optB88-vdW//r2SCAN+rVV10 run on amorphous Al2O3 surface with an OH density of 7.2 nm⁻², inhibitor layer of ethanethiol (bound by EtSH + OH* → C2H5S* + H2O), 1.11 nm² cell (remark: r2SCAN+rVV10 missed its lab check on layers' densities and losses; one patch of a glass that a learned potential made; the full layer is unfavourable at 200 °C and 100 Pa; the slab has a lower form) finished: number of molecules per unit area at saturation (until sites run out or further molecules gain over 0.5 eV less than the first) = 4.5 molecules per nm²
r2SCAN meta-GGA run on InGaZnO4 in the amorphous phase, O atom (bonded to 2 Ga and 1 Zn; to 1 Ga and 2 Zn without the defect; 3.70 Å from the defect) at interstitial H (charge +1; as a hydroxyl; nearest metals Ga at 2.3 Å, Zn at 2.4 Å, Zn at 2.6 Å, In at 2.8 Å and In at 2.8 Å) (remark: such values missed their lab check; a learned potential made the glass; includes a lasting rearrangement of the glass; the sign means little, as η is near 1) finished: C_Q (e²qQ/h) of ¹⁷O = 4.54 MHz, EFG asymmetry parameter η = 0.90
PBEsol on r2SCAN geometries run on Ir (Fm-3m), Ge on Ir's site at the intrinsic stacking fault on (111) (remark: not checked against measurements) finished: segregation energy at the site closest to the fault plane (negative = bound) = -0.260 eV
HSE06 on r2SCAN geometries run on amorphous In2O3, H atom (neighbours In at 1.86 Å (which has 5 O), In at 1.87 Å (5 O); nearest O at 2.40 and 2.54 Å) at interstitial H (charge -1; as H on metal; nearest metals In at 1.9 Å, In at 1.9 Å, In at 2.7 Å, In at 2.7 Å and In at 3.4 Å) (remark: such values missed their lab check, which had only other elements; a learned potential made the glass; usually not the lowest form at this charge; includes a lasting rearrangement of the glass) finished: electric quadrupole coupling constant C_Q of the ²H nucleus = 0.074 MHz, EFG asymmetry parameter η = 0.09
r2SCAN meta-GGA run on B at the symmetric [1-100] tilt grain boundary with (11-22) boundary plane in hcp Ru, one solute atom per 0.95 nm² (remark: only its sign was checked against measurements; the host has moments that may be an artifact) finished: free-surface minus interface segregation energy per solute atom (Rice-Wang, negative = embrittling), with the most stable site on either fracture surface = -0.45 eV, change in ideal work of separation per area, solute in its most stable free-surface site on either side = -0.08 J/m²
harmonic transition-state theory on r2SCAN+rVV10//rev-vdW-DF2 run on reaction Mo(CH2CHCH2)Cp(CO)2* → Mo(cyclo[CCHCHCHCH])(CH2CHCH2)(CO)2* + H* on Mo(110) precovered with 1.7 (Cp) per nm², 1.75 nm² cell (remark: the same calculation in rev-vdW-DF2 missed its lab check on clean surfaces' barriers; an adsorbed state may be short-lived; may be too fast, as any rise to the separated fragments isn't counted) finished: log10 kf(200 °C) in s⁻¹ = 0.9, log10 kf(300 °C) in s⁻¹ = 3.0, log10 kf(400 °C) in s⁻¹ = 4.4
CCSD(T)-corrected RPA+rSE//r2SCAN+rVV10 run on SiH4 on a Si(100)-(2×1) slab whose dimers each hold one NH2 and one H, with all NH2 on the same side of the row, coverage 0.85 per nm², intact (remark: not checked against measurements) finished: Ead (negative values indicate attraction to the surface) = -0.20 eV
ωB97X-D3(BJ) run on initial complex formed between Ga(CH3)3 and CH3OH in the gas phase before protolytic cleavage to Ga(CH3O)(CH3)2 and CH4, singlet finished: Ga–C distance (bond broken in the reaction) = 1.99 angstrom, Mayer bond order of the Ga–C bond broken in the reaction = 1.02, H–O distance (bond broken in the reaction) = 0.97 angstrom, Mayer bond order of the H–O bond broken in the reaction = 0.95, r_Ga–O (bond formed during the reaction) = 2.20 angstrom, Mayer bond order (MBO) of the Ga–O bond created during the reaction = 0.26
r2SCAN+rVV10 run on wurtzite GaN(0001) capacitor with short-circuited Cu(111) electrodes, 8 cation planes thick, fcc Cu strained to fit the film, abrupt single-domain model, planes counted from the interface that the polarization points away from (remark: not checked against measurements) finished: DOS at the Fermi level in cation layer 7 = 0.015 per eV per cation, DOS at the Fermi level in cation layer 8 = 0.076 per eV per cation
ωB97M-V//ωB97X-D3(BJ) run on gaseous BCl3(OMe2), name: trichloro(dimethyl ether)boron (remark: not checked against measurements) finished: vertical ionization energy = 10.38 eV, adiabatic ionisation potential (AIP) = 9.84 eV, AEA (anion consists of loosely bound fragments) = 1.72 eV
harmonic transition-state theory on optB88-vdW//rev-vdW-DF2 run on reaction C2* → 2 C* on Al/Sc-terminated Al3Sc(111) precovered with 13.8 Al per nm², 1.16 nm² cell (remark: the same calculation in rev-vdW-DF2 missed its lab check on clean surfaces' barriers) finished: log10 kf(200 °C) in s⁻¹ = 9.9, log10 kf(300 °C) in s⁻¹ = 10.4, log10 kf(400 °C) in s⁻¹ = 10.9, log10 kb (s⁻¹ per site, unit coverages) at 300 °C = 0.8
ωB97M-V/C-PCM//B3LYP-D4 run on the aqueous cleavage of the Si-O bond of Si(CH=CH2)(OH)2-OSiH3 (a cluster model of a low-k film or a silane's monolayer) by OH⁻, 3 further explicit waters, etchant at 1 mol/L, associative path (remark: this method missed its lab check) finished: ΔG‡(25 °C, largest rise from reactants or any earlier minimum) = 50.5 kJ/mol, common logarithm of the transition-state theory (TST) rate per bond per second in 1 molar etchant at 25 °C = 3.9
ωB97M-V//ωB97X-D3(BJ) run on the gas-phase dissociative electron attachment e⁻ + Si2H3 → SiHSiH⁻ + H, parent molecule: disilenyl radical (remark: not checked against measurements) finished: thermochemical reaction threshold ΔE(0 K) = 1.29 eV
rev-vdW-DF2//r2SCAN+rVV10 run on amorphous HfO2 with 6.7 OH per nm², reaction butanal → butanal* (bound by its C and its O), 1.19 nm² cell (remark: r2SCAN+rVV10 missed its lab check on barriers; one patch of a glass that a learned potential made) finished: barrier height measured from the adsorbed state = 0.38 eV, ΔETS (vs. separated reactants) = -0.63 eV
harmonic transition-state theory on optB88-vdW//rev-vdW-DF2 run on reaction Mo(N(CH3)2)4* + H* → Mo(N(CH3)2)3* + HN(CH3)2* on Si-terminated tetragonal MoSi2(112) (remark: the same calculation in rev-vdW-DF2 missed its lab check on barriers; the path may rise further; only an estimate, as no saddle converged) finished: log10 k_fwd (s⁻¹ per site, unit coverages) at 200 °C = 2.1, log10 k_fwd (s⁻¹ per site, unit coverages) at 300 °C = 3.6, log10 k_fwd (s⁻¹ per site, unit coverages) at 400 °C = 4.6, log10 kb (s⁻¹ per site, unit coverages) at 300 °C = -20.4
r2SCAN+rVV10//rev-vdW-DF2 run on surface reaction AlCl3I* → AlCl2I* + Cl* on the Al-terminated γ-TiAl(110) surface (remark: this method puts whole depositions too far uphill; the slab's lower magnetic state isn't used) finished: reaction energy for separately adsorbed reactants and products = -0.54 eV